First-principles data

With LAK + Landauer transport, we obtain for interstitial O atom at the asymmetric Σ75 interface joining (3 -4 0) and (2 -11 10) faces of fcc Ir grains, 52.2° misorientation (number 1 of 132 candidate sites, most stable first, ranked by a machine-learned force field, solute areal density 0.9 nm⁻²) (remark: the same calculation in r2SCAN missed its lab check on pure metals' clean boundaries) a specific resistance added to the clean boundary's of 0.025 fΩ m², a specific resistance of 0.641 fΩ m², a mean electron reflection probability (incident from the (3 -4 0) grain) of 56.4 %, a mean electron reflection probability (incident from the (2 -11 10) grain) of 55.7 % and a Landauer conductance per area of 0.8746 ×10¹⁵ S/m².